DFT results

Task: estimate the DFT (r2SCAN) result for the (0001) surface of Zr3C2 (R-3c) (10.7 Å film).
Answer: density of states within about 0.4 eV of the Fermi level 0.710 states/eV per atom

Task: estimate the DFT (r2SCAN) result for Ta at the Mo position (Ta_Mo) (next to 6 Mo and 2 W) in ordered W0.2Mo0.8 (C2/m, #12) (3.57% Ta substitution).
Answer: density of states within about 0.4 eV of the Fermi level 0.531 states/eV per atom

Q: What does optB88-vdW give for In at the Ga position (In_Ga) in ordered Ga0.5Al0.5 (Aem2, #39) (substituted fraction x = 1/16)?
A: The density of states within about 0.4 eV of the Fermi level is 0.213 states/eV per atom.

Q: What does RPBE give for O at the N position (O_N) (site 2 of 4) in Hf5 N6 Zr1 (P2/m, #10) (substituted fraction x = 1/12)?
A: The density of states within about 0.4 eV of the Fermi level is 0.295 states/eV per atom.